| Compound | Symmetry | Case | Method | Calculated band gap [eV] |
|---|---|---|---|---|
| orthorhombic PtCu3Al | Imm2, No. 44 | +1.12% [001]/[100] shear strain | hybrid DFT (HSE06) | 0.00 |
| rhombohedral CdH12TeO9 | R3, No. 146 | at p = 1.5 GPa | DSH | 7.76 |
| monoclinic In5BAs6 | Pm, No. 6 | -1% biaxial strain parallel to (001) | WC | 0.00 |
| PtVMoS6 | Cm | on the lattice of PtVMoSe6 | DFT (LDA) | 0.00 |
| hexagonal Os6BSi2 | P-62m, No. 189 | - | HSEsol | 0.00 |
| monoclinic NiAgCu2 | P2/m, No. 10 | - | hybrid DFT (HSE06) | 0.00 |
| CdSn5Te6 | C2/m | +1% biaxial strain in the (001) plane | hybrid DFT (HSE06) | 0.00 |
| tetragonal FeNi5Al2 | I4/mmm, No. 139 | - | PBEsol+DMFT | 0.00 |
| Hg4ZnSeTe4 | I-4m2 | -1% biaxial strain in the (001) plane | DFT (r2SCAN) | 0.00 |
| tetragonal MnNi4Ge6 | I-42m, No. 121 | - | DFT-PBEsol | 0.00 |
| hexagonal Ti4InAs3 | P6_3/mmc, No. 194 | +3% biaxial strain parallel to (11-20) | mBEEF | 0.00 |
| rhombohedral Zr4Cr3C2N5 | R3m, No. 160 | - | rMS-RPBEl | 0.00 |
| orthorhombic Mg8SeTe7 | Fmm2, No. 42 | -0.75% biaxial strain parallel to (100) | DD-RSH-CAM | 3.55 |
| cubic LaAu4Ag | F-43m, No. 216 | - | hybrid DFT (HSE06) | 0.00 |
| orthorhombic VNb2MoSi4 | Pmmm, No. 47 | at p = 12 GPa | DFT (r2SCAN) | 0.00 |
| Co2Cu7Sn3 | Imm2 | - | HISS | 0.00 |